Computed values

orthorhombic lanthanum titanium trioxide, (001) surface, 11.0 Å film by GGA-PBEsol → ⟨d_NN⟩ 2.043 Å, distance between the top and bottom atomic planes of the slab 10.05 Å, minimum nearest-neighbour distance 1.851 Å
orthorhombic ZnBe3O4 (space group No. 38), neutral Be_Zn center, 32-atom cell by PBEsol+D3 → computed largest energy gap near the Fermi level 3.927 eV, computed ε(lowest unoccupied) − ε(highest occupied) 3.927 eV
monoclinic TaWSTe3 (space group No. 6) by GGA-PBE (remark: doubtful: it relaxed to a cell whose proportions differ from the given one's by over 8%) → heat of formation -0.3 eV/atom
Ga3Al2P5 (space group R3m), (11-20) surface, 5.8 Å film by GGA-PBE → conduction band minimum below the vacuum level 5.0 eV
Cs2TaCl6 (space group Fm-3m), Sb substituting for Ta, 1 in 4 by GGA-PBE (remark: doubtful: the average over energy may be far from the value at the Fermi level itself, and can even change the other way) → density of states within about 0.4 eV of the Fermi energy 0.327 states/eV per atom
orthorhombic Fe2MoB4 (space group No. 71), (001) surface, 6.3 Å film by r²SCAN → computed electronic band gap 0.0 eV
SnCuO2 (space group P4mm), sheet, 3 layers by PBE+D3(BJ) (remark: doubtful) → workfunction 5.1 eV
monoclinic Mo2W (space group No. 12), (010) surface, 8.9 Å film by vdW-DF2 → workfunction 4.4 eV